Formula, Symmetry, System, Theory, E_vac − E_CBM [eV]
Ga3Al2P5, R3m, "(11-20) surface, 3.9 Å film", PBE, 3.74
rhombohedral InAlO3, No. 161, "(11-20)-oriented surface, 5.2 Å film", PBEsol, 4.81